Computed values

compound & symmetry & case & functional & remark & electron work function [eV] \\
\hline
orthorhombic Al3Ag(010) & Pmmn & film 6.0 angstroms in thickness & optB88-vdW & - & 4.27 \\
tetragonal PdAsO4(110) & I41md & film 6.9 angstroms in thickness & r2SCAN+D3(BJ)-ATM & - & 7.33 \\
tetragonal GaCuSr2O3S(100) & P4/nmm & film 3.8 angstroms in thickness & PBEsol & doubtful & 3.57 \\
Rh2ZnB & Cmcm & (110) surface, 11.2 Å film & HISS & - & 4.05 \\
trigonal Zr8NO2(10-10) & P-3m1 & film 11.7 angstroms in thickness & HSE06 & - & 3.14 \\
monoclinic In4Cu2Au(100) & C2/m & film 7.1 angstroms in thickness & LDA & doubtful: the k-mesh, or the interpolation on it, may be too coarse & 4.14 \\
AlZn2Au2 & - & (010) surface slab, thickness: approx. 14 Å, indexing: ordered cell & SG4 & - & 4.33 \\
Al2Mg2S2Se3 & - & neutral aluminum-on-magnesium antisite defect (Al_Mg) in a sheet, 36-atom supercell & GAM & doubtful & 2.98 \\